Calculated properties

At the B1WC level, TiRuO3 in R-3, No. 148 shows a calculated lowest direct bandgap of 1.812 eV.
At the M06-2X level, Li2MgHgF6 in R3, No. 146 (uniaxial strain ∥ [0001]: +3%) shows a calculated lowest direct bandgap of 8.657 eV.
At the HSE06+D3(BJ) level, Y2InSbTe6 in Cm, No. 8 shows a calculated lowest direct bandgap of 1.282 eV and a hole eff. mass (directional harmonic avg.) of 0.362 m₀.
At the rSCAN level, AlB2N3 in P3m1, No. 156 (pressure: 5 GPa) shows a calculated lowest direct bandgap of 4.873 eV.
According to r²SCAN+rVV10, Bi2GeO5 in Cmc2_1, No. 36 ((001)-plane biaxial strain: +3%) has a calculated lowest direct bandgap of 3.119 eV. In the lab, Bi2GeO5 (orthorhombic, Cmc21) shows an optical gap of 3.35 eV (powder, nanostructure, from absorption edge near 370 nm, nanosheet microflowers, UV-vis diffuse reflectance).
According to AM05, Sr2Ta2O7 in Cmcm, No. 63 (pressure: 15 GPa) has a calculated lowest direct bandgap of 2.818 eV. Experiment gives Sr2Ta2O7 (Cmcm) at ambient pressure a band gap of 4.6 eV (powder).
According to r²SCAN0, Ga2AsSb in P3m1, No. 156 (pressure: 6 GPa) has a calculated lowest direct bandgap of 1.148 eV. Experimentally, GaAs0.5Sb0.5 (alloy, F-43m) at ambient pressure has a band gap of 0.81 eV.
At the HSE06 hybrid DFT level, AgInTe2 in I-42m, No. 121 ((110)-plane biaxial strain: +0.5%) shows a calculated lowest direct bandgap of 1.723 eV. As measured, unstrained AgInTe2 (I-42d) has a smallest direct gap of 1.12 eV (300 K, absorption).
At the TASK level, In4Ga3P3As4 in R3m, No. 160 (uniaxial strain ∥ [0001]: -1.5%) shows a calculated lowest direct bandgap of 0.915 eV.
According to HSEsol, MgScNO in P4/mmm, No. 123 (pressure: 10 GPa) has a calculated lowest direct bandgap of 1.791 eV.
At the HSE12s level, monoclinic BaBiO3 in C2/m, No. 12 ((001)-plane biaxial strain: +2%) shows a calculated lowest direct bandgap of 2.283 eV, a strain-induced change in total energy of 7.757 meV per atom and a mean in-plane normal stress in the tension-positive convention of 3.773 GPa.
According to vdW-DF3-opt2, Y2In2GaN5 in R-3m, No. 166 (biaxially strained by -2.25% in the (10-10) plane, cell otherwise fixed) has a calculated lowest direct bandgap of 1.654 eV.
According to rev-vdW-DF2, H2GaBr5 in P1, No. 1 has a calculated lowest direct bandgap of 3.261 eV.
At the HSE06+D3(BJ) level, CaTl2O2 in R-3m shows a calculated lowest direct bandgap of 2.320 eV.
At the HSE06 hybrid DFT level, Pb8SSe6Te in Cmmm shows a calculated lowest direct bandgap of 0.766 eV.
According to RS-DDH, Ba2SrCdS4 in Cmmm has a calculated lowest direct bandgap of 2.611 eV.